Formula  Symmetry  System  Method  Remark  Result
AlGaIn2As4  #115  in the In2GaAlSb4 lattice  r2SCAN  -  mean nearest-neighbour distance 2.720 Å; mean As-site bond distance (CN = 4) 2.754 Å
AgSeO3  #11  -  r2SCAN+D4  -  calculated direct gap E_g,dir 1.224 eV
Hg4CdSe3Te2  #44  +1.6% (001) biaxial strain, out-of-plane dimension fixed  PBEsol  -  min. optical phonon freq. at Γ (imag. as negative) 19.84 cm^-1
Hf2Si  #140  -  BEEF-vdW  -  min. optical phonon freq. at Γ (imag. as negative) 109.6 cm^-1
GaNi2La  #166  -  PBEsol  -  bulk elastic modulus 93 GPa
InCaCl3  #63  -  MACE-MPA-0 (machine-learned potential)  -  volume per atom 29.9 Å³ per atom
CaAuAgGe2  F222  -  r2SCAN  -  volume per atom 20.3 Å³ per atom
SnNiPd  #129  -  PBEsol  doubtful: the cell is unstable against strain in DFT  C11 175.6 GPa; C12 138.0 GPa; C13 131.0 GPa; C33 225.7 GPa; C44 -60.55 GPa